When Be2GeS4 (I-42m) (temperature: 300) is calculated with r²SCAN, the c-axis lattice thermal conductivity at 300 K from the Boltzmann transport equation with r2SCAN is 30.77 W/(m·K).
When beryllium telluride (BeTe) (P63mc, No. 186) (temperature: 300) is calculated with r²SCAN+rVV10, the c-axis lattice thermal conductivity at 300 K from the Boltzmann transport equation with r2SCAN is 47.18 W/(m·K).